{"compound": "Q³ α-cristobalite SiO2(101) surface (4.9 SiOH nm⁻²)", "system": "band of the C-C stretch of CH bonded to two C and Ru (mixed with the bend of CH bonded to two C and Ru; the higher in wavenumber of 2 such; 2 modes per cell) at the reacting site after the step O-H* + RuCp2 → O-Ru(C5H5)* + CpH, simulation cell of 1.6 nm²", "method": "DFT (PBEsol)", "remark": "such values missed their lab check in r2SCAN+rVV10; the product may have lower forms", "harmonic wavenumber (intensity-weighted mean) [cm-1]": 1352}